DFT results

Formula, Symmetry, Case, Method, Remark, Result
amorphous SiO2 with 4.1 OH/nm², -, "band of the rock of CH3 bonded to Si (mixed with the torsion of OH bonded to Si; the 2nd highest in wavenumber of 3 such; one mode per cell) at the reacting site after the step O-H* + SiMe3(OMe) → O-SiMe2(OMe)* + CH4, cell area 1.5 nm²", GGA-PBEsol, "such values missed their lab check in r2SCAN+rVV10; one small patch, and a learned potential made the glass; the product may have lower forms", vibrational frequency in the harmonic approximation 723 cm⁻¹
the reaction RhCl(PF3)2* → Rh(PF3)2* + Cl* on Rh(100), -, -, rev-vdW-DF2, this method missed its lab check; it probably has a faster way to split, energy of the activated complex relative to the reactant in the gas phase -3.74 eV
the gas-phase protolysis Sc(acac)3 + CH3OH → Sc(CH3O)(acac)2 + Hacac, -, "Hacac: acetylacetone (enol), acac: acetylacetonate", ωB97M-V//ωB97X-D3(BJ), this method missed its lab check on transition metals' reaction enthalpies, ΔHr(T = 298 K) 76.8 kJ/mol; Gibbs free energy of reaction at 100 °C and 1 bar 63.8 kJ/mol; Gibbs free energy of reaction at 200 °C and 1 bar 60.8 kJ/mol; Gibbs free energy of reaction at 300 °C and 1 bar 58.0 kJ/mol; Gibbs free energy of reaction at 400 °C and 1 bar 55.4 kJ/mol
antipolar o-Hf0.75Zr0.25O2 (Pbca) with Ti substituted at 3.12% of the cation sites, -, "stress-free, Hf23Zr8TiO64 SQS supercell, one configuration", DFT-LDA, not checked against measurements, relative energy with respect to the ferroelectric Pca2_1 phase -17.2 meV per formula unit
alpha-Ga2O3, R-3c, "interstitial Mg, charge +2", PBEsol (partly with r2SCAN force constants) + T-matrix, not checked against measurements; the defect's scattering is probably a little low; a charged defect's resonance can depend on the cell's size, "ν_res, lowest resonant scattering frequency of phonons, sharp or broad, from phase shifts 3.8 THz"
Co(CO)4 adsorbed on Co/Si-terminated CoSi(100) precovered with 2.6 N(CH3)2 per nm², -, 1.17 nm² cell, rev-vdW-DF2, this method missed its lab check on clean surfaces; an adsorbed state may be short-lived; it may split as it lands, chemisorption or physisorption energy (negative if bound) -2.75 eV
amorphous Ti45Al30O25, -, melt-quenched, GGA-PBEsol, a learned potential made the glass, shortest O–O distance 2.37 Å; minimum O–Al nearest-neighbour separation 1.82 Å; minimum O–Ti nearest-neighbour separation 1.86 Å; shortest Al–Al distance 2.44 Å; minimum Al–Ti nearest-neighbour separation 2.51 Å; shortest Ti–Ti distance 2.46 Å
"hydroxylated monoclinic HfO2(001), with 7.6 bridging OH per nm², then modified (OH replaced by Br: 0.9 per nm²)", -, "recoil ejection of Br from the surface, bromine at the very top of the slab, attached through 1 Br–Hf bond, recoiling perpendicularly outward, 0 K, 1.06 nm² cell", HSE06 on r2SCAN geometries, not checked against measurements, rigid dissociation energy for loss of neutral Br (no atoms relaxed) 5.05 eV
"MoF5/Mo3Si(110) (Si termination, N(CH3)2 precoverage 3.0 nm⁻²)", -, surface cell area 1.35 nm², RPBE//rev-vdW-DF2, "the same calculation in rev-vdW-DF2 missed its lab check on clean surfaces; the layer rearranges into a higher form than its reference, and a lower one may exist; an adsorbed state may be short-lived", adsorption energy penalty vs. the clean surface (positive = weaker binding) 0.61 eV
amorphous In-Ga oxide (In:Ga = 1:5), -, "Ga atom (bonded to 5 O; 3.82 Å from the defect) at an O vacancy (charge 0; the missing O was bonded to 3 Ga; nearest metals Ga at 1.5 Å, Ga at 1.7 Å, Ga at 1.9 Å, Ga at 3.6 Å and Ga at 3.6 Å)", HSE06 on r2SCAN geometries, such values missed their lab check; a learned potential made the glass, ⁷¹Ga NMR quadrupolar coupling parameter C_Q -19.7 MHz
"Ti(OiPr)4 adsorbed on bare Si0.5Ge0.5(100), with buckled dimers (p(2×2))", -, "coverage 0.41 per nm², intact", r2SCAN+rVV10, one random arrangement of the alloy, d_min(Ti_ads-Ge_surf) 2.77 Å; d_min(O_ads-Si_surf) 1.77 Å; largest adsorption-induced change in Ti-O bond length 0.277 Å; largest adsorption-induced change in C-O bond length 0.070 Å; largest change in C-C bond length on adsorption -0.013 Å
bare monoclinic-phase ZrO2 (-111) substrate, -, "Cl atom (bonded to Ta; Cl-Ta 2.32 Å) of intact adsorbed TaCl5, surface concentration Γ = 0.75 nm⁻²", r2SCAN on r2SCAN+rVV10 geometries, -, ground-state q_Bader(Cl) -0.54 e; Bader charge of Cl with the core hole (hole charge included) 0.10 e; Bader electrons gained by the adsorbate upon core-hole creation (overestimates the charge transfer) 0.25